First-principles data

- VZnSn$_4$ (P4/mcc): DFT (r2SCAN) N(E$_F$) including spin-orbit coupling 0.52 per eV per atom
- SrRh$_3$Sb$_2$ (C2/m): DFT (r2SCAN) N(E$_F$) including spin-orbit coupling 0.50 per eV per atom
- Sc$_2$Zn$_3$Sn (Fmmm): DFT (r2SCAN) N(E$_F$) including spin-orbit coupling 0.52 per eV per atom
- Pt$_8$Ge (I4/mmm): DFT (r2SCAN) N(E$_F$) including spin-orbit coupling 1.00 per eV per atom
- CaYSn$_2$ (Amm2): DFT (r2SCAN) N(E$_F$) including spin-orbit coupling 0.61 per eV per atom
- Ag6AuZn2 (C2/m): DFT (r2SCAN) N(E$_F$) including spin-orbit coupling 0.26 per eV per atom
- NbPtZn (P6$_3$/mmc): DFT (r2SCAN) N(E$_F$) including spin-orbit coupling 0.38 per eV per atom, cohesive energy E$_c$ including the spin-orbit interaction 4.90 eV atom⁻¹
- CaPtIn$_3$ (Pnma): DFT (r2SCAN) N(E$_F$) including spin-orbit coupling 0.26 per eV per atom
- BaAg$_2$U$_2$S$_7$ (I4/mmm): r²SCAN+rVV10 N(E$_F$) including spin-orbit coupling 0.20 per eV per atom
- Y$_6$IrGe$_2$ (P$\bar{6}$2m): DFT (r2SCAN) N(E$_F$) including spin-orbit coupling 0.60 per eV per atom
- Y$_5$Ir$_2$Sb (I4/mcm): DFT (r2SCAN) N(E$_F$) including spin-orbit coupling 0.74 per eV per atom
- Mg$_4$PtAg (C2/m): DFT (r2SCAN) N(E$_F$) including spin-orbit coupling 0.28 per eV per atom